Calculated properties

| crystal | case | theory | remark | γ_surf (mean of both faces, relative to the crystal and free H2O at 0 K) [J m-2] | formation energy relative to monoclinic P21/c bulk and gas-phase H2O at 0 K [meV per cation] | parent bulk phase energy with the monoclinic (P21/c) bulk set to zero [meV per cation] | H2O adsorption energy per cell relative to the bare film (negative = favorable) [eV] |
|---|---|---|---|---|---|---|---|
| a free-standing (111) film of 3 cation layers cut from polar orthorhombic (Pca21) ZrO2 | polar axis c, with 4 H2O taken up on each face and 1 × (H⁺ taken off on the positive face and H⁺ added on the negative face) per 46 Å² cell | PBEsol on r²SCAN+rVV10 geometries | not checked against measurements | -0.39 | -131.7 | 52.3 | -9.246 |